First-principles data

gaseous c-C4H3F5, name: 1,1,2,2,3-pentafluorocyclobutane
functional: G0W0@ωB97X-D3(BJ)//ωB97X-D3(BJ)
binding energy of occupied level 13 counted down from the HOMO, degenerate levels counted once: 19.5 eV

V_O near the interface of orthorhombic HfO2 with its (100) face on amorphous SiO2, 1.9 Å into the amorphous SiO2 from interface 1, total charge 0, reaction: Si-Si + H2O → Si-OH + H-Si
functional: r2SCAN + harmonic transition-state theory
remark: one path at one site in one model; the bonds that change differ from those named; only H's modes are counted; no tunnelling; not checked against measurements
deuterium kinetic isotope effect (kH/kD) on the forward rate constant at 125 °C: 3.6
deuterium kinetic isotope effect (kH/kD) on the forward rate constant at 400 °C: 2.3
hydrogen/deuterium rate ratio of the back reaction at 125 °C: 2.0
hydrogen/deuterium rate ratio of the back reaction at 400 °C: 1.7

amorphous In-Ga oxide (In:Ga = 1:2), O atom (bonded to 1 In and 2 Ga; 3.73 Å from the defect) at interstitial H (charge -1; as a hydroxyl; nearest metals Ga at 2.4 Å, Ga at 2.5 Å, Ga at 2.8 Å, In at 2.9 Å and In at 3.2 Å)
functional: r2SCAN meta-GGA
remark: not checked against measurements; a learned potential made the glass; metals trap two of the electrons, and in HSE06 such forms are almost never as stable as charge +1; includes a lasting rearrangement of the glass; without the cell's charged background, about 0.2 eV higher per unit of positive charge; with the core hole its sign may differ
O 1s binding energy shift without final-state effects, relative to the O average in the defect-free film: -0.43 eV
defect-induced initial-state shift in the O 1s binding energy of the same atom: -0.04 eV

wurtzite zinc monoxide (P63mc, #186), Sb-on-Zn substitution (SbZn), q = +2, S = 1/2, no electron-phonon scattering, defect density 1e20 cm⁻³, orientational average
functional: PBEsol (partly with r2SCAN force constants) + T-matrix and Boltzmann transport
remark: the same calculation in r2SCAN missed its lab check on dopants that give free carriers; the defect's scattering is probably a little low; leaves out scattering by the defect's spin or reorientation
lattice thermal conductivity at 300 K with defect scattering from force-constant changes only: 24.0 W/(m K)

hydroxyl-covered β-Ga2O3(010) slab with 5.8 terminal and 5.8 bridging OH per nm² of surface, Ga atom (in C2H6GaO; bonded to O and C, and to 2 O of the surface) of the adsorbed product of the step O-GaMe2* + N2O → O-GaMe(OMe)* + N2 (earlier: GaMe3 binds at O-H and loses Me as CH4), coverage = 0.73/nm2
functional: r2SCAN ΔSCF on r2SCAN+rVV10 geometries
remark: not checked against measurements; the product may have lower forms
Ga 2p3/2 CLS (ref. Ga bound to 3 C in GaMe3 gas): -0.11 eV
initial-state Ga 2p3/2 binding energy shift vs. Ga bonded to 3 C in gas-phase GaMe3: 0.68 eV
final-state effect on the Ga 2p3/2 core-level binding-energy shift relative to Ga bonded to 3 C in gas-phase Ga(CH3)3: -0.79 eV

reaction HfCl4(g) + 2 SiH4(g) → HfSi2(s) + 2 H2(g) + 4 HCl(g)
functional: rev-vdW-DF2
remark: this method missed its lab check, putting depositions too far uphill
ΔEel for the reaction: 3.43 eV
ΔG at 200 °C with each gas at 1 bar: 1.75 eV
ΔG at 300 °C with each gas at 1 bar: 1.42 eV
ΔG at 400 °C with each gas at 1 bar: 1.08 eV

amorphous In-Ga-Zn oxide (In:Ga:Zn = 3:1:2), O atom (bonded to 3 In and 1 Zn; to 2 In and 1 Zn without the defect; 2.72 Å from the defect) at an O vacancy holding two H (charge +2; as one H on metal and a hydroxyl; the missing O was bonded to 4 In; nearest metals In at 2.1 Å, In at 2.3 Å, In at 2.3 Å, In at 2.6 Å and Ga at 3.5 Å)
functional: LAK on r2SCAN geometries
remark: such values missed their lab check; a learned potential made the glass
¹⁷O quadrupolar coupling constant C_Q: -2.01 MHz

aqueous W–O cleavage intermediate of WO2(OH)-OWO2OH (cluster model for WO3) with H3PO4 as the attacking reagent, 6 further explicit waters, etchant at 1 mol/L, a path on which the metal first binds the new group; at this point: with the bond whole and a new group other than water on the metal
functional: ωB97M-V/SMD//B3LYP-D4
Wiberg bond index of the W–O bond to the leaving group: 0.82
IAO partial charge of the central W: 2.13 e
net atomic charge of the leaving O from IAO population analysis: -0.80 e

gaseous GaCl(NEt2), name: chloro(diethylamido)gallium
functional: CCSD(T)//ωB97X-D3(BJ)
remark: not checked against measurements
first vertical ionization energy: 8.16 eV
VEA: 1.66 eV
adiabatic electron affinity: 2.38 eV
first VDE of the corresponding monoanion: 2.98 eV

H/Si(111) at 1 ML on top Si sites, with an excess of 3.5 H per nm², recoil ejection of H from the surface, 4.112 eV primary knock-on atom H in the topmost position, 1 H–Si bond to the slab, directed along the normal toward vacuum, 1.15 nm² cell, 0 K, one simulation
functional: r2SCAN molecular dynamics
magnetic moment from the spin density inside the H's atomic spheres at a simulation time of 1.98 fs: 0.00 μB
magnetic moment from the spin density inside the H's atomic spheres at a simulation time of 4.35 fs: 0.00 μB
magnetic moment from the spin density inside the H's atomic spheres at a simulation time of 7.54 fs: 0.28 μB
magnetic moment from the spin density inside the H's atomic spheres at a simulation time of 11.76 fs: 0.34 μB
magnetic moment from the spin density inside the H's atomic spheres at a simulation time of 18.93 fs: 0.37 μB

Si2Cl6(ads) → SiCl2SiCl3(ads) + Cl(ads) on C54-TiSi2(131) (Si/Ti termination, a < b < c)
functional: rev-vdW-DF2
remark: this method missed its lab check; the saddle is mainly another motion than the bond's breaking
activation energy (Ea) relative to the adsorbed reactant state: 0.12 eV
energy of the activated complex relative to the reactant in the gas phase: -1.04 eV

C adsorbed on Ni/Si-terminated NiSi(010), axis order b < a < c, 1.7 nm⁻² of C, ground-state site
functional: rev-vdW-DF2
C local vibrational mode (LVM) frequency, lowest of three, host frozen: 377 1/cm
intermediate frequency among the three frozen-host vibrational modes of the carbon atom: 484 1/cm
highest of the three C normal-mode frequencies in a rigid host: 824 1/cm

SiBr2CH3* → CH3* + SiBr2* on HfSi(210) (Si-term., b < c < a)
functional: RPBE//rev-vdW-DF2
activation energy (Ea) relative to the adsorbed reactant state: 1.36 eV

SiO2 on strained Si0.75Ge0.25(110), lattice-matched in-plane to Si, Si dangling bond (backed by three Si, a centre of the Pb family) with added O near the interface, at a depth of 0.8 Å in the Si0.75Ge0.25 from interface 2
functional: HSE06 hybrid DFT
remark: one site in one model; the passivant also bonds to other atoms; the defect moves or rebonds away from this site
net spin polarization N↑ − N↓ in charge state 0: 1 μB
d(O–Si), shortest bond of the O atom, q = 0: 1.621 Å
IAO partial charge on O (charge state 0): -0.88 e
maximum Hirshfeld spin moment on a single atom (Si), charge state 0: 0.52 μB

N(CH3)2 adsorbed on aluminum-terminated Al3Ta(110) after deposition of 17.2 at./nm² of aluminum, 1.4 nm² of surface per periodic cell
functional: RPBE//rev-vdW-DF2
remark: the same calculation in rev-vdW-DF2 missed its lab check on clean surfaces
E_f [CH4(g)/NH3(g)/H2(g) reference]: 1.77 eV
change in E_ads with respect to the pristine surface (positive = less strongly bound): 0.14 eV

reaction Al(dmap)Cl2* → Al(dmap)Cl* + Cl* on Al/Cu-terminated η2-CuAl(001) (axes b < c < a), dmap: 1-dimethylamino-2-propoxide
functional: optB88-vdW//rev-vdW-DF2
remark: the same calculation in rev-vdW-DF2 missed its lab check
activation energy (Ea) relative to the adsorbed reactant state: 0.15 eV
energy of the activated complex relative to the reactant in the gas phase: -1.96 eV

amorphous In-Ga-Zn oxide (In:Ga:Zn = 1:3:2), Ga atom (bonded to 4 O at 1.79 to 1.88 Å), defect-free, quenched sample 6
functional: HSE06 on r2SCAN geometries
remark: such values missed their lab check; a learned potential made the glass
⁷¹Ga C_Q: 19.6 MHz

cubic Cu (copper) (Fm-3m, #225), solute Sb on the (100) surface, Sb atom adsorbed at the step, Sb–Sb spacing 7.6 Å along it, steps running along [011] between 11.4 Å terraces on non-reconstructed vicinal (9 -1 1)
functional: DFT (PBEsol)
vertical position with respect to the bulk-terminated step edge (positive upward): 0.15 Å
signed horizontal distance from the ideal, unrelaxed step edge (downhill positive): 2.54 Å
d_min(Sb-Cu): 2.61 Å

cubic MgO (magnesium monoxide) (Fm-3m, #225), Al–vacancy defect pair (AlMg–VMg), energetically preferred configuration in each charge state
functional: HSE06 hybrid DFT
remark: not checked against measurements
minimum principal component of the elastic dipole tensor, charge state -1, Fermi level at the valence band maximum (positive for expansion): -4.0 eV
middle of the three eigenvalues of the elastic dipole P, charge state q = -1, Fermi level pinned at the VBM, P > 0 for expansion: -1.6 eV
P_max(q = -1, EF = E_VBM), largest eigenvalue of the elastic dipole tensor (positive = expansion): -1.2 eV

unsupported 5-cation-layer HfO2 (211) slab cleaved from the antipolar Pbca phase, reference cell for hkl: 10.0 × 5.2 × 5.0 Å, O → NH substitutions per face: 4 per 89 Å²
functional: r2SCAN+rVV10
remark: not checked against measurements
distance between cation planes 1 and 2, counting inward from the surface (average of top and bottom faces): 2.922 Å
distance between cation planes 2 and 3, counting inward from the surface (average of top and bottom faces): 2.938 Å

amorphous In-Ga oxide (In:Ga = 2:1), In atom (with a share of the trapped electrons; neighbours O at 2.06, 2.08, 2.29, 2.29 and 2.55 Å; nearest metal In at 2.83 Å; 2.67 Å from the defect) at interstitial H (charge -1; as a hydroxyl; nearest metals Ga at 2.5 Å, In at 2.6 Å, In at 2.7 Å, Ga at 2.8 Å and In at 3.5 Å)
functional: r2SCAN ΔSCF
remark: not checked against measurements; a learned potential made the glass; it may ionize in a larger cell; metals trap two of the electrons, and in HSE06 such forms are almost never as stable as charge +1; without the cell's charged background, about 0.2 eV higher per unit of positive charge
indium 3d core-level binding energy minus its mean value in the film without defects: -0.39 eV

Sb on Si's site near the interface of Si4O5N2 on Si(001), 1.2 Å into the amorphous Si4O5N2 from interface 2, at a site bonded to 1 N + 3 O, Fermi level at the VBM of Si, against rhombohedral Sb and Si
functional: HSE06 hybrid DFT
remark: one site in one model; not converged with the cell's size; not checked against measurements
ΔHf (q = +1): 4.18 eV
ΔHf (q = 0): 5.03 eV

an extra F atom in amorphous WN, in one cell, at the most stable site, with nearby atoms W 2.22, W 2.25, W 2.26, N 2.48 Å away, without zero-point energy
functional: r2SCAN meta-GGA
remark: not checked against measurements; a cell of the glass isn't fully settled; a most stable site has a host atom moved to another place, and a lower one may have been missed; a learned potential made the glass
incorporation energy per atom at the most stable site (F2 gas reference): -3.05 eV

cubic RuAl (ruthenium monoaluminide) (Pm-3m, #221), Ta diffusing by the vacancy mechanism, from substitutional Ta on the Ru sublattice plus an Ru vacancy, the most stable pair having Ta on an Al site
functional: r2SCAN meta-GGA
Bader charge on Ta at the saddle point: 1.06 e
μ(Ta) at the transition state: 0 μB
relaxation volume at the saddle point: 11.5 Å^3
nearest tantalum-ruthenium distance at the transition state: 2.41 Å
nearest tantalum-aluminum distance at the transition state: 2.81 Å